{"compound": "Tl3PaTe4", "space_group": "Cmmm", "method": "r2SCAN+rVV10", "calculated band gap E_g [eV]": 0.16}
{"compound": "Rh2Ga", "space_group": "I4/mmm", "method": "r2SCAN", "CIE 1976 lightness": 84, "a* value": -4, "b* value": 8, "CIE 1976 a,b chroma": 9}
{"compound": "ScPtGa2", "space_group": "Cmcm", "method": "r2SCAN", "Pt–Ga nearest-neighbor distance [Å]": 2.55, "Sc–Pt nearest-neighbor distance [Å]": 2.80}
{"compound": "CsScVF6", "space_group": "Imma", "method": "r2SCAN+U", "hole effective mass along the a axis [m_0]": 2.4, "hole effective mass along the c axis [m_0]": 23, "m_h* (∥ b) [m_0]": 44}
{"compound": "V2Pd5Pt4", "space_group": "P2/m", "method": "r2SCAN", "partial DOS of V 3d states at E_F per eV and V atom": 1.18, "partial DOS of Pd 4d states at E_F per eV and Pd atom": 0.68, "partial DOS of Pt 5d states at E_F per eV and Pt atom": 0.61}
{"compound": "Sc2SbTe", "space_group": "R-3m", "method": "r2SCAN+rVV10", "ε_2^inter(0.5 eV)": 7.7, "ε_2^inter(0.75 eV)": 3.3, "ε_2^inter(1 eV)": 4.4, "ε_2^inter(1.25 eV)": 6.5, "ε_2^inter(1.5 eV)": 7.4, "ε_2^inter(2 eV)": 8.3}
{"compound": "Sc3MgN", "space_group": "Pm", "method": "r2SCAN", "single-crystal elastic constant C46 [GPa]": -5.9}
{"compound": "Al4SnTe7", "space_group": "Pmn21", "method": "r2SCAN + spin-orbit coupling", "valence-band spin splitting [meV]": 90, "CB spin splitting [meV]": 7}